DFT results

Within PBE+D3(BJ), tetragonal ordered FeSe<sub>0.25</sub>Te<sub>0.75</sub> (P4mm) (uniaxially strained by -4.5% along [100]) is found to have a lattice constant c of 12.38 Å, a density of 7.324 g/cm³, a mean distance to the nearest neighbour of 2.481 Å, a shortest distance from Fe to its first shell of neighbours of 2.373 Å, a longest distance from Fe to its first shell of neighbours of 2.587 Å and a mean transverse strain of 1.915 %.
Within PBE+U, tetragonal NaNiCrF<sub>6</sub> (P4<sub>2</sub>nm) is found to have a volume of 12 Å³/atom.